Simulation summary

With DFT-PBEsol, we obtain for the (11-20) surface of CdZnSSe (space group R3m) (6.1 Å slab) an electron affinity χ of 3.96 eV.
Calculations on an isolated sheet of δ-GaSe (space group P63mc) (2-layer-thick film) with HSE06@PBE yield an electron affinity χ of 3.49 eV. As measured, GaSe (phase not stated) has an electron affinity of 3.35 eV.
With PBE+D3(BJ), we obtain for a sheet of Sb3Ga3Se6Te2S (remark: doubtful) an electron affinity χ of 4.34 eV.
With PW91, we obtain for the (010) surface of Ta2O5 (space group Cmmm) (13.0 Å slab) an electron affinity χ of 4.70 eV. Experiment gives Ta2O5 (phase not stated) an electron affinity of 3.3 eV.
With r2SCAN+rVV10, we obtain for an isolated sheet of ordered Al0.5Ga0.5Te an electron affinity χ of 3.56 eV.
Calculations on an isolated sheet of Bi2Sb2Se3Te3 (space group Cm) (2-layer-thick film) with r2SCAN+D3(BJ)-ATM (remark: doubtful) yield an electron affinity χ of 4.93 eV.
With DFT-r2SCAN, we obtain for the (110) surface of ordered Sn0.5Si0.5O2 (space group C2221) (15.3 Å slab) an electron affinity χ of 5.40 eV.
Calculations on a sheet of GaTe with HSEsol yield an electron affinity χ of 3.62 eV.
With DFT (LDA), we obtain for the (11-20) surface of ordered PbS0.5Te0.5 (space group R-3m) (4.4 Å slab) an electron affinity χ of 3.51 eV.
Calculations on an isolated sheet of ordered W0.5Mo0.5O2 (space group Cm) (5-layer-thick film) with PBE+D3(BJ) yield an electron affinity χ of 5.36 eV.
Calculations on the (11-20) surface of wurtzite AlSb (space group P63mc) (13.1 Å film) with DFT-r2SCAN yield an electron affinity χ of 3.82 eV. In experiments on AlSb (cubic, F-43m), the electron affinity is 3.6 eV.
Calculations on the (110) surface of 3C-SiC (space group F-43m) (4.6 Å thick hydrogen-passivated film) with DFT-PBE yield an electron affinity χ of 2.42 eV.